ordered Mn2FeGe0.5Si0.5 (P-4m2), 8 GPa by PET-OMat-S (machine-learned potential) (remark: without LO-TO splitting) => top zone-centre optical mode 377 cm-1
Ba2Rh2Si (R-3m) by SevenNet-0 (machine-learned potential) (remark: without LO-TO splitting) => top zone-centre optical mode 313 cm-1
Sc2RuIr (Fm-3m) by PET-OMAD-S (machine-learned potential) (remark: without LO-TO splitting) => top zone-centre optical mode 272 cm-1
ordered In0.2Al0.8N (Imm2) by r²SCAN (remark: without LO-TO splitting) => top zone-centre optical mode 786 cm-1
ZrPtCuSn (F-43m) by MACE-MPA-0 (machine-learned potential) (remark: without LO-TO splitting) => top zone-centre optical mode 169 cm-1
MgIr2Sn2 (P-3m1) by PBEsol (remark: without LO-TO splitting) => top zone-centre optical mode 301 cm-1
B1 VC, shear strain of +1.12% between the [110] and [001] directions by GFN1-xTB (tight binding) (remark: without LO-TO splitting) => top zone-centre optical mode 431 cm-1
FePtNi (I4mm) by HSE06 (remark: doubtful: it relaxed to a cell whose proportions differ from the given one's by over 8%; without LO-TO splitting) => top zone-centre optical mode 266 cm-1